DFT results

GGA-PBEsol predicts that orthorhombic Mo₃Cr₂₃Fe₂Zn₂ intermetallic [Amm2] (remark: the magnetic order is undecided) has a largest atomic moment of 1.53 μB, a magnetisation of 0.12 T and a size of the spin polarisation at Fermi level of 3 %.
r²SCAN+rVV10 gives MnPo2 [P-3m1] a largest atomic moment of 3.86 μB, a magnetisation of 0.43 T, a size of the spin polarisation at Fermi level of 57 % and a lead of parallel spins over the best other order of 98 meV per magnetic atom.